{"compound": "As2O3", "space_group": "R3m", "system": "-3% uniaxial strain along [1-100]", "method": "DFT (LDA)", "remark": "doubtful: it relaxed to a cell whose proportions differ from the given one's by over 8%", "mean electron effective mass [m_e]": 0.50}
{"compound": "tetragonal SrSnO3", "system": "+3% biaxial strain in the (001) plane, other dimensions held", "method": "DFT (r2SCAN)", "mean electron effective mass [m_e]": 0.28}
{"compound": "SrClI", "space_group": "C2/m", "method": "vdW-DF2", "mean electron effective mass [m_e]": 0.33}
{"compound": "C5H6N2O5", "space_group": "P-1", "system": "-2.4% biaxial strain in the (001) plane", "method": "rVV10", "mean electron effective mass [m_e]": 4.65}
{"compound": "Na3Cu3Sb2Se2S6", "space_group": "P1", "method": "HLE16", "mean electron effective mass [m_e]": 0.56}
{"compound": "lanthanum vanadium oxide (La5V2O12)", "space_group": "C2/m", "system": "spins ferromagnetic", "method": "DFT (r2SCAN)", "remark": "doubtful", "mean electron effective mass [m_e]": 2.61}
{"compound": "C18H12N4", "space_group": "P-1", "method": "MVS", "mean electron effective mass [m_e]": 1.66}
{"compound": "ordered Hg0.2Zn0.8S0.6Se0.4", "space_group": "Imm2", "method": "DFT (PBEsol)", "mean electron effective mass [m_e]": 0.10}
{"compound": "barium zinc selenide (Ba3ZnSe4)", "space_group": "R-3c", "method": "SG4", "mean electron effective mass [m_e]": 0.80}
{"compound": "C5RuSe5", "space_group": "C2/c", "method": "BEEF-vdW", "mean electron effective mass [m_e]": 3.26}
{"compound": "C3H5AuClN", "space_group": "P21/m", "method": "rVV10", "remark": "doubtful", "mean electron effective mass [m_e]": 2.54}
{"compound": "indium nickel fluoride (InNiF3)", "space_group": "Pm-3m", "method": "DFT (PBEsol)", "mean electron effective mass [m_e]": 1.14}
{"compound": "CsScTe2", "space_group": "P63/mmc", "method": "DFT (r2SCAN)", "mean electron effective mass [m_e]": 0.61}
{"compound": "sodium fluoride (NaF5)", "space_group": "I4_1/amd", "method": "r²SCAN+D3(BJ)", "mean electron effective mass [m_e]": 0.47}
{"compound": "AgBC4N4", "space_group": "P-43m", "method": "DFT (PBEsol)", "mean electron effective mass [m_e]": 2.76}
{"compound": "C2H6Mg", "space_group": "P21/c", "method": "rVV10", "mean electron effective mass [m_e]": 0.50}
{"compound": "cesium cadmium iridium chloride (CsCdIrCl6)", "space_group": "P312", "method": "DFT (r2SCAN)", "remark": "doubtful", "mean electron effective mass [m_e]": 3.78}
{"compound": "C4H6", "space_group": "C2/m", "system": "-2.25% biaxial strain in the (001) plane", "method": "DFT (r2SCAN)", "remark": "doubtful", "mean electron effective mass [m_e]": 0.66}
{"compound": "silver copper aluminum sulfide (AgCuAl2S4)", "space_group": "I-42m", "system": "+0.5% biaxial strain in the (001) plane", "method": "DFT (PBEsol)", "mean electron effective mass [m_e]": 0.21}
{"compound": "rubidium strontium antimonide (RbSrSb)", "space_group": "P6_3/mmc", "method": "HSE12", "mean electron effective mass [m_e]": 0.37}
{"compound": "potassium actinium bismuth selenide (K2AcBiSe4)", "space_group": "P2/m", "method": "DFT (r2SCAN)", "remark": "doubtful", "mean electron effective mass [m_e]": 0.32}
{"compound": "C3H20N4O10", "space_group": "Fmm2", "method": "DFT (LDA)", "mean electron effective mass [m_e]": 2.17}
{"compound": "Li2YAsO4", "space_group": "P2/m", "method": "DFT (PBEsol)", "remark": "doubtful", "mean electron effective mass [m_e]": 0.58}
{"compound": "C8H4N2Se2", "space_group": "P2_1/c", "system": "on the lattice of C8H4N2S2", "method": "rVV10", "remark": "doubtful", "mean electron effective mass [m_e]": 3.63}
{"compound": "C6H10F6N2Si", "space_group": "P2/c", "system": "at 2 GPa", "method": "DFT (LDA)", "mean electron effective mass [m_e]": 1.79}
{"compound": "hafnium oxide (HfO3)", "space_group": "Cmcm", "system": "-1% biaxial strain in the (010) plane", "method": "optB88-vdW", "mean electron effective mass [m_e]": 0.98}
{"compound": "Hf4N2O5", "space_group": "I4cm", "method": "hybrid DFT (HSE06)", "mean electron effective mass [m_e]": 0.78}
{"compound": "ordered Ga0.75Al0.25Se0.625S0.375", "space_group": "P3m1", "system": "+3% biaxial strain in the (0001) plane", "method": "rev-vdW-DF2", "mean electron effective mass [m_e]": 0.12}
{"compound": "NaNCO", "space_group": "Cm", "system": "on the lattice of AgNCO", "method": "r²SCAN+rVV10", "mean electron effective mass [m_e]": 0.65}
{"compound": "Na3VSSe3", "space_group": "R3m", "method": "DFT (PBEsol)", "mean electron effective mass [m_e]": 2.80}
{"compound": "ordered Mg0.4Cd0.6S0.4Te0.6", "space_group": "R3m", "method": "DFT (PBEsol)", "mean electron effective mass [m_e]": 0.13}
{"compound": "C20H12Cl2N4O4", "space_group": "Cc", "method": "MVS", "remark": "doubtful", "mean electron effective mass [m_e]": 8.28}